Computed values

With DFT (r2SCAN), we obtain for YNiGe [Imm2] a Drude plasma frequency of 2.84 eV, a root-mean-square Fermi velocity of 3.64 ×10⁵ m/s, a bulk resistivity × electron mean free path of 24.6 ×10⁻¹⁶ Ω m², a plasma frequency along the direction where it is lowest of 1.87 eV, a maximum Drude plasma frequency of 3.77 eV and a ρλ product along the best axis of 13.3 ×10⁻¹⁶ Ω m².
With r2SCAN+rVV10, we obtain for Fr₆At₂Br₃ [C2/m] a Drude plasma frequency of 0.69 eV, a root-mean-square Fermi velocity of 2.19 ×10⁵ m/s, a bulk resistivity × electron mean free path of 315 ×10⁻¹⁶ Ω m², a plasma frequency along the direction where it is lowest of 0.65 eV, a maximum Drude plasma frequency of 0.71 eV and a ρλ product along the best axis of 260 ×10⁻¹⁶ Ω m².
Calculations on La6GeP2S3 [C2/m] with r2SCAN+rVV10 yield a Drude plasma frequency of 3.52 eV, a root-mean-square Fermi velocity of 6.51 ×10⁵ m/s, a bulk resistivity × electron mean free path of 26.8 ×10⁻¹⁶ Ω m², a plasma frequency along the direction where it is lowest of 3.44 eV, a maximum Drude plasma frequency of 3.63 eV and a ρλ product along the best axis of 25.9 ×10⁻¹⁶ Ω m².
Calculations on PtTi₃N₂ [P6₃/mmc] with DFT (r2SCAN) yield a Drude plasma frequency of 3.92 eV, a root-mean-square Fermi velocity of 4.11 ×10⁵ m/s, a bulk resistivity × electron mean free path of 14.1 ×10⁻¹⁶ Ω m², a plasma frequency along the direction where it is lowest of 3.39 eV, a maximum Drude plasma frequency of 4.16 eV and a ρλ product along the best axis of 12.2 ×10⁻¹⁶ Ω m².